Calculated properties

Within DFT (PBEsol), ZrSi₅C₃Ge₃ (Pm) (at 16 GPa) is found to have a volume of 13.3 Å3/atom.

Within DFT (PBE), SnCu₄FeTb (Pnma) is found to have an enthalpy of formation of -0.15 eV per atom.

Within DFT (PBEsol), Ga3AlP3As (Cm) (-3% uniaxial strain along [010]) is found to have a volume of 20.5 Å3/atom.

TaFeBa₂O₆ (P4/mmm) (+1.5% shear strain between [001] and [110]) was studied in LAK, where its theoretical VBM–CBM gap equals 0.00 eV.

Y2Sc2InN5 (I4/mmm) (+0.5% biaxial strain in the (001) plane) was studied in rev-vdW-DF2, where its theoretical direct band gap equals 0.326 eV.

Within PET-MAD-S 1.6 (machine-learned potential), Mg5ZnO6 (C2/m) is found to have a volume of 9.3 Å3/atom.

Within optB88-vdW, Sn₂NiCu₂Ag₃ (Amm2) is found to have an enthalpy of formation of 0.12 eV per atom.

Within HSE06@PBE, KCsFCl (P4/mmm) (on the lattice of CsRbFCl) is found to have a theoretical direct band gap of 6.152 eV.

Within DFT (PBE), SrS (Fm3̄m) (on the lattice of SrSe) is found to have an avg. NN distance rNN of 3.151 Å and an average nearest-neighbor distance at the 6-coordinate S site of 3.151 Å.

Within r2SCAN meta-GGA, Sn₆Cr₂Mo (C222) (remark: not the ground state; doubtful) is found to have a DOS within ~0.2 eV of EF of 0.628 states/eV per atom, a spin polarization around the Fermi energy of 18.41 % and a maximum spin magnetic moment on a single atom of 3.672 Bohr magnetons.

SnVSr₂S₆ (P3̄m1) was studied in LAK, where its maximum spin magnetic moment on a single atom equals 1.086 Bohr magnetons.

CrTiCN (Cm) (+3.6% biaxial strain in the (001) plane, other dimensions held) was studied in DFT-LDA, where its DOS within ~0.4 eV of EF equals 0.411 states/eV per atom and its maximum spin magnetic moment on a single atom equals 1.866 Bohr magnetons.